HSE06 hybrid DFT gives orthorhombic Ba2SiSr2Te2 [I212121] a calculated smallest valence-to-conduction band separation at the same k-point of 1.14 eV.

r2SCAN+rVV10 gives monoclinic Cu2HgS2SnTe2 [C2] a bulk modulus of 61 GPa.

r2SCAN meta-GGA predicts that Nb2Ge [P-62m] has a formation enthalpy of -0.4 eV per atom.

r2SCAN meta-GGA gives tetragonal PtTa4Zn2 [I4/mmm] a formation enthalpy of -0.1 eV per atom.

r2SCAN+rVV10 predicts that monoclinic CsF18K5Mg6 [C2/m] has a magnetization M of 0.0 μ_B/atom.

r2SCAN+rVV10 gives trigonal AuPtSn2 [P-3m1] a mean atomic volume of 21 Å^3/atom.

the study of a defect (r2SCAN, against HSE06's band edges) predicts that the Cu_i defect in rhombohedral B2CaO6Ti [R-3] has a defect formation energy (DFE) with E_F at the center of the band gap, under defect-favoring growth conditions of 2.05 eV and a copper interstitial defect formation energy relative to the pure element, with the Fermi level at midgap of 2.05 eV.

r2SCAN meta-GGA gives the (211) face of monoclinic Ag2O2Pb [C2/c] an ionization energy of 5.1 eV.

r2SCAN meta-GGA predicts that monoclinic BaCa2N6Si2Sr2 [C2/c] has a shear elastic modulus of 42 GPa and an E of 108 GPa.

r2SCAN meta-GGA gives AgInSi2As4 [I-4] a formation enthalpy of -0.1 eV per atom.

r2SCAN+U predicts that NiAs2O6 [P-31m] has a bulk modulus of 175 GPa.

r2SCAN+rVV10 gives monoclinic Ge4Sc5Se14 [C2/m] a ρ of 4.70 g/cm³, a formation energy ΔE_cp relative to the most competing phases of 59 meV per atom, a cohesive energy (E_coh) of 4.41 eV per atom and a DOS at the Fermi level of 0.45 per eV per atom.

r2SCAN meta-GGA predicts that Co7IrPt24 [Pm-3m] has a shear elastic modulus of 99 GPa and an E of 263 GPa.

r2SCAN+rVV10 gives rhombohedral Bi3Te4 [R-3m] a mean atomic volume of 34 Å^3/atom.

r2SCAN+rVV10 predicts that the (11-23) face of hexagonal HgXe35 [P-6m2] has a surface energy per unit area of 0.1 J/m².

r2SCAN meta-GGA predicts that cubic CuLiNiSi [F-43m] has a bulk modulus of 141 GPa.

r2SCAN meta-GGA gives Sc2Hf3N6 [C2/m] a ρ of 8.58 g/cm³, a formation energy ΔE_cp relative to the most competing phases of 35 meV per atom and a cohesive energy (E_coh) of 7.04 eV per atom.

r2SCAN meta-GGA gives the (311) face of C15 Cr2Hf (slab: large) an adsorption energy E_ads of Cl at the r2SCAN level of -2.87 eV, an energy of adsorption of OH (r²SCAN meta-GGA) of -2.54 eV and a difference in adsorption energy (Cl minus OH) at the r2SCAN level of -0.33 eV.

r2SCAN meta-GGA predicts that orthorhombic CsPt4Te2 [Cmmm] has a surface energy of the most stable facet and termination of 0.25 J/m² and a work function Φ for the most stable facet and termination of 1.04 eV.

r2SCAN meta-GGA gives the (112) face of orthorhombic AsCo2NU [Cmcm] a NH3 adsorption energy ΔE_ads in the molecular state from r2SCAN of -0.95 eV.

r2SCAN meta-GGA predicts that monoclinic C4Sc4Ta [C2/m] has a shear elastic modulus of 112 GPa and an E of 269 GPa.

r2SCAN+rVV10 gives monoclinic Li2Se2SiTe2Zn [Pc] a calculated bandgap energy of 1.9 eV.

r2SCAN+rVV10 gives Lu3BiS6 [P21/m] a mean atomic volume of 25 Å^3/atom.

r2SCAN meta-GGA predicts that KHf2N3 [I4/mmm] (temperature: 300) has a c-axis lattice thermal conductivity at 300 K from the Boltzmann transport equation with r2SCAN of 29.86 W m-1 K-1.